{"formula": "R3m InGaZnO₄ with 11.1% of the Ga atoms replaced by Ta (1.4×10²¹ cm⁻³)", "case": "crystal with Ga and Zn in separate layers, periodic array of neutral dopants, at the undoped r2SCAN lattice, site symmetry m, no spin-orbit coupling", "xc": "HSE06 on r2SCAN geometries", "remark": "this method missed its lab check; another form is close in energy, and other methods may prefer it", "optical band gap widening of the undoped host with the same number of electrons in the rigid-band model [eV]": 1.902, "m*e,opt of the undoped host in the RBA at matched carrier density [m_0]": 0.619, "bare plasma energy for the same number of electrons in the rigid bands of the undoped host [eV]": 2.46}
{"formula": "C-doped InSb (F-43m, 9.0×10²⁰ cm⁻³, 6.25% of Sb sites substituted)", "case": "periodic array of neutral dopants, at the undoped r2SCAN+rVV10 lattice, no spin-orbit coupling", "xc": "LAK on r2SCAN geometries", "remark": "the same calculation in HSE06 missed its lab check; the doped cell's gap is inverted", "absorption-edge blueshift [eV]": 0.189}
{"formula": "cubic ZnS (F-43m) with Cl on 3.12% of the S sites (8.0×10²⁰ cm⁻³)", "case": "periodic array of neutral dopants, at the undoped r2SCAN lattice, no spin-orbit coupling", "xc": "TASK on r2SCAN geometries", "remark": "the same calculation in HSE06 missed its lab check", "optical band gap widening of the undoped host with the same number of electrons in the rigid-band model [eV]": 0.983, "m*e,opt of the undoped host in the RBA at matched carrier density [m_0]": 0.488, "bare plasma energy for the same number of electrons in the rigid bands of the undoped host [eV]": 1.50}
{"formula": "InSb (F-43m) with C on 1.56% of the Sb sites (2.3×10²⁰ cm⁻³)", "case": "periodic array of neutral dopants, at the undoped r2SCAN+rVV10 lattice, no spin-orbit coupling", "xc": "LAK on r2SCAN geometries", "remark": "the same calculation in HSE06 missed its lab check", "Moss–Burstein shift from rigid-band doping of the pure host to the same hole concentration [eV]": 0.270, "plasma effective mass of holes (undoped host, rigid bands, same carrier density) [m_0]": 0.371, "unscreened plasma energy of the undoped host in the rigid-band approximation at the same hole concentration [eV]": 0.916}
{"formula": "InGaZnO₄ (space group R3m) with 4% Hf substitution on the Zn sublattice (4.9×10²⁰ cm⁻³)", "case": "crystal with Ga and Zn in separate layers, periodic array of neutral dopants, at the undoped r2SCAN lattice, no spin-orbit coupling", "xc": "TASK on r2SCAN geometries", "remark": "the same calculation in HSE06 missed its lab check", "optical band gap widening of the undoped host with the same number of electrons in the rigid-band model [eV]": 1.058, "m*e,opt of the undoped host in the RBA at matched carrier density [m_0]": 0.424, "bare plasma energy for the same number of electrons in the rigid bands of the undoped host [eV]": 1.79}
{"formula": "CdTe (F-43m) with P on 6.25% of the Te sites (9.0×10²⁰ cm⁻³)", "case": "periodic array of neutral dopants, at the undoped r2SCAN+rVV10 lattice, no spin-orbit coupling", "xc": "r2SCAN", "remark": "the same calculation in HSE06 missed its lab check", "absorption-edge blueshift [eV]": 0.322, "optical effective mass of holes m*_opt [m_0]": 0.645, "bare plasma energy [eV]": 1.39}
{"formula": "wurtzite CdS (P63mc) with In on 1.39% of the Cd sites (2.8×10²⁰ cm⁻³)", "case": "periodic array of neutral dopants, at the undoped r2SCAN+rVV10 lattice, no spin-orbit coupling", "xc": "LAK on r2SCAN geometries", "remark": "the same calculation in HSE06 missed its lab check", "optical band gap widening of the undoped host with the same number of electrons in the rigid-band model [eV]": 0.715, "m*e,opt of the undoped host in the RBA at matched carrier density [m_0]": 0.317, "bare plasma energy for the same number of electrons in the rigid bands of the undoped host [eV]": 1.10}
{"formula": "Al_Zn-doped cubic ZnS (F-43m) at 6.25% Zn-site occupancy (1.6×10^21 cm^-3)", "case": "periodic array of neutral dopants, at the undoped r2SCAN lattice, no spin-orbit coupling", "xc": "r2SCAN", "remark": "the same calculation in HSE06 missed its lab check; the sampled k-points may miss some valleys", "upward shift of the absorption onset energy (pristine host, same electron density, uniform neutralising background) [eV]": 1.297, "electron effective mass from the plasma frequency (undoped host in jellium, same n) [m_0]": 0.504, "unscreened Drude plasma energy with the dopants replaced by jellium at the same free-electron density [eV]": 2.09}
{"formula": "As-substituted ZnO (P63mc, Zn-site dopant fraction 1.39%, dopant density 5.9×10²⁰ cm⁻³)", "case": "periodic array of neutral dopants, at the undoped r2SCAN lattice, site symmetry m, no spin-orbit coupling", "xc": "LAK on r2SCAN geometries", "remark": "the same calculation in HSE06 missed its lab check; another form is close in energy, and other methods may prefer it", "optical band gap widening of the undoped host with the same number of electrons in the rigid-band model [eV]": 0.923, "m*e,opt of the undoped host in the RBA at matched carrier density [m_0]": 0.398, "bare plasma energy for the same number of electrons in the rigid bands of the undoped host [eV]": 1.43}
{"formula": "wurtzite CdSe, space group P6₃mc (No. 186), doped with Al at 1.39% of the Cd sites (2.4×10^20 cm^-3)", "case": "periodic array of neutral dopants, at the undoped r2SCAN+rVV10 lattice, no spin-orbit coupling", "xc": "TASK on r2SCAN geometries", "remark": "the same calculation in HSE06 missed its lab check", "optical band gap widening of the undoped host with the same number of electrons in the rigid-band model [eV]": 0.776, "m*e,opt of the undoped host in the RBA at matched carrier density [m_0]": 0.275, "bare plasma energy for the same number of electrons in the rigid bands of the undoped host [eV]": 1.11}
{"formula": "1.4×10²¹ cm⁻³ Zn-doped GaAlAs₂ (P-4m2 host, Al-site dopant fraction 12.5%)", "case": "ordered alloy, periodic array of neutral dopants, at the undoped r2SCAN lattice, no spin-orbit coupling", "xc": "r2SCAN", "remark": "the same calculation in HSE06 missed its lab check", "Moss–Burstein shift from rigid-band doping of the pure host to the same hole concentration [eV]": 0.392, "plasma effective mass of holes (undoped host, rigid bands, same carrier density) [m_0]": 0.510, "unscreened plasma energy of the undoped host in the rigid-band approximation at the same hole concentration [eV]": 1.92}
{"formula": "wurtzite CdS, space group P6₃mc (No. 186), doped with Br at 2.78% of the S sites (5.5×10^20 cm^-3)", "case": "periodic array of neutral dopants, at the undoped r2SCAN+rVV10 lattice, no spin-orbit coupling", "xc": "HSE06 on r2SCAN geometries", "remark": "this method missed its lab check", "optical band gap widening of the undoped host with the same number of electrons in the rigid-band model [eV]": 1.106, "m*e,opt of the undoped host in the RBA at matched carrier density [m_0]": 0.358, "bare plasma energy for the same number of electrons in the rigid bands of the undoped host [eV]": 1.46}
{"formula": "γ-InSe:Si (R3m) with 3.12% of In replaced by Si (5.3 × 10^20 cm^-3)", "case": "bulk layered crystal, periodic array of neutral dopants, site beside 3 Se and 1 In (in its layer's upper half, along z), at the undoped r2SCAN+rVV10 lattice, site symmetry 3m, no spin-orbit coupling", "xc": "HSE06 on r2SCAN+rVV10 geometries", "remark": "this method missed its lab check; another form is close in energy, and other methods may prefer it", "optical band gap widening of the undoped host with the same number of electrons in the rigid-band model [eV]": 0.915, "m*e,opt of the undoped host in the RBA at matched carrier density [m_0]": 0.330, "bare plasma energy for the same number of electrons in the rigid bands of the undoped host [eV]": 1.49}
{"formula": "Ge-doped InSb (F-43m, 9.0×10²⁰ cm⁻³, 6.25% of In sites substituted)", "case": "periodic array of neutral dopants, at the undoped r2SCAN+rVV10 lattice, no spin-orbit coupling", "xc": "TASK on r2SCAN geometries", "remark": "the same calculation in HSE06 missed its lab check; the sampled k-points may miss some valleys", "upward shift of the absorption onset energy (pristine host, same electron density, uniform neutralising background) [eV]": 1.194, "electron effective mass from the plasma frequency (undoped host in jellium, same n) [m_0]": 0.213, "unscreened Drude plasma energy with the dopants replaced by jellium at the same free-electron density [eV]": 2.41}
{"formula": "niobium-doped 2H-MoTe₂ (P63/mmc) at a doping level of 2.6×10²⁰ atoms/cm³ (2% Mo-site substitution)", "case": "bulk layered crystal, periodic array of neutral dopants, at the undoped r2SCAN+rVV10 lattice, no spin-orbit coupling", "xc": "TASK on r2SCAN+rVV10 geometries", "remark": "the same calculation in HSE06 missed its lab check; the sampled k-points may miss some valleys", "blue shift of the absorption edge of the undoped host at the same hole concentration in jellium [eV]": 0.057, "hole effective mass from the plasma frequency (undoped host in jellium, same p) [m_0]": 1.10, "unscreened plasmon energy of the undoped host at matched hole density in a homogeneous neutralizing background [eV]": 0.571}
{"formula": "Br-doped CdTe (F-43m, 9.0×10²⁰ cm⁻³, 6.25% of Te sites substituted)", "case": "periodic array of neutral dopants, at the undoped r2SCAN+rVV10 lattice, no spin-orbit coupling", "xc": "HSE06 on r2SCAN geometries", "remark": "this method missed its lab check; the sampled k-points may miss some valleys", "upward shift of the absorption onset energy (pristine host, same electron density, uniform neutralising background) [eV]": 1.288, "electron effective mass from the plasma frequency (undoped host in jellium, same n) [m_0]": 0.354, "unscreened Drude plasma energy with the dopants replaced by jellium at the same free-electron density [eV]": 1.88}